[HSE06 ΔSCF on r2SCAN geometries] low-density a-InGaZnO4 (ρ = 5.53 g/cm³), Zn atom (neighbours O at 1.93, 2.02 and 2.06 Å; H at 1.82 Å; nearest metal Ga at 3.10 Å; 1.82 Å from the defect) at an O vacancy holding one H (charge +1; as H on metal; the missing O was bonded to 1 In, 1 Ga and 1 Zn; nearest metals Zn at 1.9 Å, In at 2.1 Å, Ga at 2.7 Å, Zn at 3.4 Å and Zn at 3.4 Å) (remark: not checked against measurements; a learned potential made the glass; includes a lasting rearrangement of the glass; without the cell's charged background, about 0.2 eV higher per unit of positive charge): core-level Zn 2p binding-energy shift (relative to its element's mean in the defect-free film) = 0.76 eV